First-principles data

With rev-vdW-DF2+SOC, we obtain for Hf3VS8 (R-3m) a largest orbital moment on one atom, in size of 0.026 μB.
With r2SCAN+SOC, we obtain for triclinic V₉O₁₇ (P-1) (ε_biax = +1.5% in the (001) plane) a largest orbital moment on one atom, in size of 0.024 μB.